Calculated properties

B2GP-PLYP-D3(BJ)//ωB97X-D3(BJ) gives the gas-phase dissociation NiOBr → NiBr + O (remark: not checked against measurements; the double hybrid and the other functionals disagree) a D_0 of 2.50 eV. GGA-PBEsol predicts that Cl_Sc at the Al₃Sc(111)//Ti(0001) CSL interface (areal solute density 1/0.87 nm⁻², commensurate 1:4 surface cells, θ = 0°, ε(Ti) = -1.6%, -1.6%) (remark: not checked against measurements; an idealized interface, with no sites tried inside the Ti) has a minimum segregation energy over all sites, relative to a substitutional site in bulk Al₃Sc (negative if bound) of -2.45 eV.